the Y/AlGaAs2(001) metal-semiconductor junction was studied in r²SCAN, where its specific interfacial energy equals -3.13 J m-2.